Simulation summary

r2SCAN+rVV10 predicts that trigonal NaBaAu2Sb2 (P-3m1) has a magnetization M of 0.00 μB per atom.
DFT (PBE) predicts that hexagonal FeBe (P63/mmc) has a magnetization M of 0.79 μB per atom.
r2SCAN meta-GGA predicts that cubic MgMnCo4 (F-43m) has a magnetization M of 1.79 μB per atom.
r2SCAN meta-GGA predicts that orthorhombic Li5TlO4 (Pmmn) has a magnetization M of 0.00 μB per atom.